r²SCAN+rVV10 predicts that Cu adatom (single) on Cu(100), top layer Cu_3Al in composition (remark: not checked against measurements; the added element's arrangement is assumed) has an adatom migration barrier for hopping in the most favorable direction of 0.594 eV and a surface exchange barrier of 0.941 eV. RPBE gives a lone copper atom on ruthenium (0001) carrying 25% of a monolayer of oxygen (remark: not checked against measurements; the added element's arrangement is assumed) an adatom migration barrier for hopping in the most favorable direction of 0.291 eV. r²SCAN+rVV10 predicts that a lone Ir atom adsorbed on Mo(110) with both in-plane lattice constants expanded by 1.5% (remark: not checked against measurements) has an adatom migration barrier for hopping in the most favorable direction of 0.776 eV. GGA-PBEsol predicts that a lone Cu adatom on the Co-alloyed Ta(110) surface, with Co in 25% of top-layer sites (remark: not checked against measurements; the added element's arrangement is assumed) has an adatom migration barrier for hopping in the most favorable direction of 0.662 eV and a surface exchange barrier of 0.764 eV.